orthorhombic Cs2MnSe2 (No. 72), neutral F in an interstitial position, 30-atom supercell | r2SCAN (remark: not the ground state) | largest shift of a host atom 0.731 Å
Mg2Hf2Pt3 (Cm) | AM05 | density of states within about 0.4 eV of the Fermi level 0.408 states/eV per atom
tetragonal Sr4Ag4Te3SBr4 (No. 107) | HSE06 | formation energy -1.35 eV per atom
trigonal ordered Sn0.1875Si0.3125Ge0.5 (No. 156) | LDA | calculated gap between filled and empty levels 0.000 eV
cubic TaCo2Al (No. 225) | PBEsol+DMFT | largest lasting moment of a d shell in the paramagnet 0.497 μB | largest instantaneous moment of a d shell 1.457 μB
(1 1 0)-oriented monoclinic Ta3NbC surface (No. 12), 6.3 Å slab | r2SCAN | surface energy 3.28 J/m²
orthorhombic La2Pt4Ga3Si (No. 21), Hg incorporated on the Ga sublattice (5-fold site), 1-in-9 replacement | PET-OMat-S (machine-learned potential) | substitution energy 1.35 eV
InSbSSe2, neutral Se vacancy (next to 3 Sb) in a sheet, 35-atom supercell | LDA (remark: doubtful) | ionization potential 5.45 eV
trigonal VSnS3Te (No. 156), neutral S vacancy (site 1 of 3), 24-atom simulation cell, with respect to the elemental phases | rVV10 (remark: doubtful: the cell, or its vacuum, may be too small for this result) | formation energy 2.56 eV
tetragonal Sc4Ir3Ni (No. 139), Fe incorporated on the Ir sublattice (site 1 of 2), 1-in-12 replacement | r²SCAN+rVV10 | density of states within about 0.4 eV of the Fermi level 0.403 states/eV per atom
trigonal TiTa2Mo6 (No. 162) | r²SCAN+SOC (remark: doubtful: it includes the strain energy of another functional's geometry) | formation energy -0.12 eV per atom
(11-20)-oriented rhombohedral Sc2PBi surface (No. 160), 7.4 Å slab | HSE06 | calculated band gap 0.00 eV